Simulation summary

AuSnAs [P3m1, #156]; DFT-r2SCAN; mean density of states in a window of roughly ±0.2 eV centred on EF: 0.460 states/eV per atom; average vF: 9.506 10⁵ m/s
Ti2CuAl [Amm2, #38]; DFT-r2SCAN; ΔHf: -0.2 eV per atom
ZnHgS2 [P-4m2]; Stillinger-Weber (force field); cell volume per atom: 22 Å³ per atom
CdAl2SeTe3 [P1, #1], +3% [010] uniaxial strain, lateral dimensions fixed; DFT (LDA); calculated bandgap: 1.4 eV
YNbO4 [F-43m, #216]; SevenNet-0+D3(BJ) (machine-learned potential); ΔHf: -2.8 eV per atom
Co3RhAs4 [Pm, #6]; optB88-vdW; ΔHf: -0.2 eV per atom
Ga4TeSeS2 [Cm], -1% biaxial strain in the (100) plane; r2SCAN+D3(BJ) (remark: without LO-TO splitting); top zone-centre optical mode: 349 cm⁻¹
MgZnSi [P-62m, #189]; DFT-r2SCAN; cell volume per atom: 17 Å³ per atom